First-principles data

* hexagonal Fr3TeSe (P-6): r²SCAN+rVV10 nearest-neighbour Se–Se distance 2.41 angstrom, nearest-neighbour Fr–Se distance 3.63 angstrom, nearest-neighbour Fr–Te distance 3.86 angstrom